First-principles data

According to r²SCAN, Al2 Bi1 La1 O6 [I$\bar{4}$2m, no. 121] (+1.5% uniaxial strain along [100]) has an average electron effective mass of 0.31 m_0.